Simulation summary

interstitial H in amorphous InGaZnO4 (cooled at 270 K/ps) by DFT-r2SCAN (remark: a learned potential made the glass; not checked against measurements; the RPA puts such levels lower in energy; some of its traps are shallow in r2SCAN, and may ionise in a larger cell) -> standard deviation over samples of the transition level (+1/-1, between each charge's most stable site) 0.22 eV